Crystal	Space group	Case	Functional	Remark	Result
Cr1 Mo2 N6 W3	R3	-	optB86b-vdW	-	electronic DOS in a window of about ±0.4 eV centered on the Fermi energy 0.541 states/eV per atom
Nb1 Se1 Te1	P63mc	-	PBE	-	electronic DOS in a window of about ±0.2 eV centered on the Fermi energy 0.994 states/eV per atom
In1 Ni2 Sb1	Pmn21	(100) surface plane, d_slab = 7.6 Å	PBE	doubtful: it includes the strain energy of another functional's geometry	specific surface energy 0.90 J/m^2
Cd1 Mg1	Pmma	(110) surface plane, d_slab = 5.5 Å	LDA	-	vacuum work function 4.21 eV